{"compound": "monoclinic Cs2CrPu3O12", "space_group": "C2/m, monoclinic", "method": "r2SCAN+U", "NN Pu–O separation [Å]": 1.89, "NN Cr–O separation [Å]": 1.94, "NN Cs–O separation [Å]": 3.27}
{"compound": "Ca4RhP", "space_group": "P4/mmm", "method": "r2SCAN", "lightness in the CIE L*a*b* color space": 67, "a* (CIELAB colour)": -1, "CIELAB b* (+ yellow, − blue)": 11, "C* value in CIELAB color space": 11}